Calculated properties

| Compound | System | Functional | Remark | Atoms-in-molecules (AIM) charge on Mo in the ground state [e] | Final-state Bader charge of Mo, including the core-hole charge [e] |
|---|---|---|---|---|---|
| O(2×1)/Mo(110) with threefold-hollow adsorption at θ_O = 0.5 | surface Mo atom (bonded to O and 10 Mo, and to N of the adsorbate; 1.0 Å below the adsorbate-free surface's top heavy atom) beside reacted N2O (split into N2 (on Mo) and O (on Mo)), areal coverage of 0.89 per square nanometer | r2SCAN on r2SCAN+rVV10 geometries | other products may be lower | 0.52 | 0.09 |